Calculated properties

At the PBEsol level, antimony substituting for tantalum (Sb_Ta) in ordered Ta0.5Nb0.5N (Pmm2, orthorhombic) (biaxial ε_∥ = -1% in (010) ∥ {11-20}_hex of the parent lattice, 12.5% Sb-doped) shows a density of states within about 0.4 eV of the Fermi level of 0.092 states/eV per atom.

According to PBE, O substituting for N (site 2 of 4) in Hf6NbN7 (R-3m) (14.3% O) (remark: doubtful: the average over energy may be far from the value at the Fermi level itself, and can even change the other way) has a density of states within about 0.4 eV of the Fermi level of 0.343 states/eV per atom.

According to PBEsol, C15 YAl2 has a density of states within about 0.4 eV of the Fermi level of 0.526 states/eV per atom.

According to PBE, VO2(R) has a density of states within about 0.4 eV of the Fermi level of 0.503 states/eV per atom, a spin polarisation near the Fermi level of 85.88 % and a largest spin moment on one atom of 1.011 μB.

According to PBE, the neutral tantalum vacancy (V_Ta) in Ta2Si (I4/mcm, tetragonal) (calculated in a cell of 24 atoms) has a density of states within about 0.4 eV of the Fermi level of 0.561 states/eV per atom.

At the PBEsol level, the neutral palladium vacancy (V_Pd) (next to 12 Pd) in LiPd7 (Fm-3m, cubic) (calculated in a cell of 32 atoms) shows a density of states within about 0.4 eV of the Fermi level of 1.110 states/eV per atom.

According to r2SCAN+rVV10, arsenic substituting for tellurium (As_Te) (next to 3 Hf) in Hf2ZrSe3Te3 (Cm, monoclinic) (16.7% As substitution) has a density of states within about 0.4 eV of the Fermi level of 0.203 states/eV per atom.

According to PBEsol, Li4CoCuIn2 (R3m) has a density of states within about 0.4 eV of the Fermi level of 0.535 states/eV per atom and a spin polarisation near the Fermi level of -12.99 %.

According to r²SCAN, oxygen substituting for carbon (O_C) (site 1 of 2) in Ta6AlSiC4 (P-6m2, hexagonal) (1/16 substitution) has a density of states within about 0.4 eV of the Fermi level of 0.331 states/eV per atom.

According to optB88-vdW, HfSTe (P-6m2) has a density of states within about 0.4 eV of the Fermi level of 0.509 states/eV per atom.

At the PBE level, khatyrkite (Al2Cu) shows a density of states within about 0.4 eV of the Fermi level of 0.350 states/eV per atom.

According to MS2, ordered Hf0.5Ti0.5Si (Pmc2_1, orthorhombic) has a density of states within about 0.4 eV of the Fermi level of 0.340 states/eV per atom.